Calculations on F on O's site next to interstitial H in monoclinic HfO2 (space group P21/c) (charge 0, at a 3-fold site of O, C1 symmetry, atom: the defect's H, with 3 Hf, 1 F and 3 O as neighbours) with DFT-r2SCAN yield an on-site force constant along the stiffest axis (all other atoms fixed) of 7.52 eV/Å², a self-force constant along the middle principal axis with the rest of the lattice frozen of 6.88 eV/Å², a self-force constant along the softest principal axis with the rest of the lattice frozen of 3.21 eV/Å² and an E<sub>ZP</sub>(H) − E<sub>ZP</sub>(D) in the harmonic approximation of 66 meV.